Simulation summary

* manganese gold nitride Mn3AuN (Pm-3m, cubic): r2SCAN meta-GGA absorption of a small sphere in water (400 to 700 nm) 13 μm²/μm³, absorption of a small sphere in water (700 to 1350 nm) 5.5 μm²/μm³